DFT results

At the r2SCAN on r2SCAN+rVV10 geometries level, a C atom (in C2H8N, which has no bond to the surface; bonded to 3 H and N; one of 2 alike) of reacted HNMe2 (turned into C2H8N (with H from the slab, with no bond to the surface)) on α-quartz SiO2(10-10) (vicinal silanol density 7.6 nm⁻²) (θ = 0.76 nm⁻²) (remark: other products may be lower) shows a Bader atomic charge q(C) in the electronic ground state of 0.30 e, a C Bader charge (core-hole state, incl. hole charge) of -0.77 e, a Bader electrons gained by the adsorbate upon core-hole creation (overestimates the charge transfer) of 0.08 and a range (max − min) of C 1s shifts over like atoms in the initial-state approximation of 0.05 eV.
At the DFT-r2SCAN level, cadmium diffusion by exchange with a vacancy in TaN (space group P-6m2) (occupying the N lattice site, associated with a missing N atom) (remark: this method missed its lab check; may not be converged with the cell's size; a structure wasn't relaxed in its final electronic state) shows an activation energy for diffusion with a frozen-in vacancy concentration of 2.98 eV.
According to r2SCAN ΔSCF on r2SCAN+rVV10 geometries, an N atom (in a molecule with no bond to the surface; bonded to 2 C and Hf; one of 4 alike) of intact adsorbed Hf(NEt2)4 on β-Si3N4(0001) slab terminated by 6.0 NH2 and 6.0 NH per square nanometer of surface (θ = 0.67 nm⁻²) (remark: not checked against measurements) has a N 1s core-level shift (CLS) vs. N bonded to 2 C and Hf in gas-phase TDEAH of -0.68 eV, an initial-state part of the N 1s shift (relative to N bonded to 2 C and Hf in gaseous Hf(NEt2)4) of 0.08 eV and a final-state (screening) part of the N 1s shift (relative to N bonded to 2 C and Hf in gaseous Hf(NEt2)4) of -0.76 eV.
According to r2SCAN+rVV10, monoclinic (P21/c) Hf0.5Zr0.5O2 with C on 3.12% of the anion sites and compensating vacancies on 3.12% of the O sites (stress-free, one quasi-random Hf16Zr16C2O60 cell) has a CN_eff(C) of 3.9 and an average bond distance of C to its bonded neighbors of 2.155 angstrom.